Computed values

Task: estimate the r²SCAN+rVV10 result for ScZr<sub>4</sub>Te<sub>8</sub> (space group R-3m).
Answer: atomic volume 29.2 Å3/atom

Q: What does r²SCAN+U give for HfMoO<sub>4</sub> (space group C2/m)?
A: The atomic volume is 12.1 Å3/atom.

Task: estimate the r²SCAN result for Sr16Nb8PO24N7 (space group P2/m).
Answer: atomic volume 15.3 Å3/atom

Q: What does r²SCAN give for MnFeB<sub>2</sub> (space group P2<sub>1</sub>/m)?
A: The atomic volume is 8.2 Å3/atom.